Calculated properties

formula & symmetry & functional & remark & net moment [μB/atom] \\
\hline
Bi7SnSi5O20(AsO4) & P1 & HSE06 & - & 0.00 \\
GaTi32O16 & R3m & r2SCAN & - & 0.01 \\
Ac5Ni2Pd2In & Cmcm & r2SCAN & - & 0.00 \\
Bi12GaO20 & I23 & r2SCAN & - & 0.00 \\
B2O6SnV & R-3 & r2SCAN & - & 0.00 \\
MoNbO4 & P-1 & r2SCAN & - & 0.00 \\
La3O7Pa & Cmcm & HSE06 & - & 0.00 \\
Ba4Cs5Nb4O16 & Cmmm & r²SCAN+rVV10 & - & 0.00 \\
Ba2CdO3 & Imm2 & r²SCAN+rVV10 & - & 0.00 \\
K4Ag2Se & I-42d & r²SCAN+rVV10 & - & 0.00 \\
Cu27LuO28PdSr13 & P1 & B3LYP & - & 0.00 \\
AlRu2Si2 & I4/mmm & r2SCAN & - & 0.20 \\
Al6In8P16SiZn & P-4 & r²SCAN+rVV10 & - & 0.00 \\
Ba2Sb3Sr3 & P6_3/mcm & r²SCAN+rVV10 & the magnetic order is undecided & 0.11 \\
HfNiPd & P4/nmm & r2SCAN & - & 0.00 \\
CsS6Se12Sn9 & P-3m1 & r²SCAN+rVV10 & - & 0.00 \\
As7Ga8Sb & F-43m & r2SCAN & - & 0.00 \\
La23O48Ru & Pm & r2SCAN & the magnetic order is undecided & 0.07 \\
HNdTe & P4/nmm & r²SCAN+rVV10 & 4f moments left out & 0.00 \\
As6CoHf4O24 & R-3 & r²SCAN+U & the magnetic order is undecided & 0.09 \\
Na6Ta4O13 & P21 & HSE06 & - & 0.00 \\
Sb2Se3 & P-3c1 & r²SCAN+D4 & - & 0.00 \\
sodium hexahydroxogermanate(IV) & R-3 & r²SCAN+rVV10 & - & 0.00 \\
BeCo23O24 & P1 & r²SCAN+U & the magnetic order is undecided & 0.06 \\
Hf4Mg3N8 & R-3m & r2SCAN & the magnetic order is undecided & 0.00 \\
Ni3Pt8Zn & P-3m1 & r2SCAN & - & 0.00 \\
3R-silver gallate & - & HSE06+D3 & - & 0.00 \\
Ge5P6Sn2Zn3 & I-43m & r2SCAN & - & 0.00 \\
Sc2Te2Se & P63/mmc & r2SCAN & - & 0.00 \\
wurtzite zinc monosulfide & P6_3mc & r²SCAN+rVV10 & - & 0.00 \\
CsMnN2 & Fd-3m & r2SCAN & the magnetic order is undecided & 0.00 \\
Al4GaSiTi2 & Cmmm & PBEsol & - & 0.00 \\